Calculated properties

When rock-salt yttrium(III) nitride(110) (5.1 Å film) is calculated with LDA (remark: doubtful: it includes the strain energy of another functional's geometry), the E<sub>surf</sub> is 2.9 J/m2.

When the (100) surface of GaAl4Sb5 [Imm2] (4.4 Å film) is calculated with MACE-MPA-0 (machine-learned potential), the E<sub>surf</sub> is 0.4 J/m2.

We ran MACE-MPA-0 (machine-learned potential) on the (010) surface of CoCuSi2 [Pmc21] (5.6 Å film) and found that its E<sub>surf</sub> is 1.4 J/m2.

We ran PBEsol+U on the (101) surface of nickelous oxide (NiO) [P4<sub>2</sub>/mmc] (4.9 Å film) (remark: doubtful: it includes the strain energy of another functional's geometry) and found that its E<sub>surf</sub> is 1.5 J/m2.

When the (11-20) surface of Y3In2N5 [R-3m] (5.2 Å film) is calculated with PET-OMat-S (machine-learned potential), the E<sub>surf</sub> is 1.9 J/m2.

When TiIrO<sub>4</sub>(010) [P2<sub>1</sub>/c] (6.9 Å film) is calculated with SevenNet-l3i5 (machine-learned potential), the E<sub>surf</sub> is 1.3 J/m2.

When FeNiB<sub>2</sub>(110) [Amm2] (6.2 Å film) is calculated with RPBE (remark: doubtful: it includes the strain energy of another functional's geometry), the E<sub>surf</sub> is 1.9 J/m2.

When Mg<sub>5</sub>Se<sub>2</sub>Te<sub>3</sub>(100) [C2/m] (9.2 Å film) is calculated with rSCAN (remark: doubtful: it includes the strain energy of another functional's geometry), the E<sub>surf</sub> is 0.3 J/m2.

We ran PET-OMat-S (machine-learned potential) on the (100) surface of WMo2 [Fmmm] (7.8 Å film) and found that its E<sub>surf</sub> is 3.5 J/m2.

When NaSnP(11-20) [P6<sub>3</sub>mc] (7.9 Å film) is calculated with PBEsol (remark: doubtful: it includes the strain energy of another functional's geometry), the E<sub>surf</sub> is 0.6 J/m2.

When ReRu(11-20) [R-3m] (6.8 Å film) is calculated with PBEsol, the E<sub>surf</sub> is 3.4 J/m2.

We ran PBEsol on GaBNSb(11-20) [R3m] (3.5 Å film) and found that its E<sub>surf</sub> is 0.3 J/m2.

When hexagonal close-packed elemental manganese(0001) (16.1 Å film) is calculated with r2SCAN (remark: doubtful: it includes the strain energy of another functional's geometry), the E<sub>surf</sub> is 2.7 J/m2.

We ran r2SCAN on the (11-20) surface of Hg2SeTe [P3m1] (9.1 Å film) (remark: doubtful: it includes the strain energy of another functional's geometry) and found that its E<sub>surf</sub> is 0.1 J/m2.

We ran r2SCAN on InAl<sub>2</sub>P<sub>2</sub>As(11-20) [P3m1] (6.0 Å film) (remark: doubtful: it includes the strain energy of another functional's geometry) and found that its E<sub>surf</sub> is 0.9 J/m2.

We ran PBE+rVV10L on α-elemental iron(001) (9.9 Å film) (remark: doubtful: it includes the strain energy of another functional's geometry) and found that its E<sub>surf</sub> is 2.9 J/m2. When Fe (δ, Im-3m) is measured, the mean surface energy is 2.08 J/m² (solid at melting point).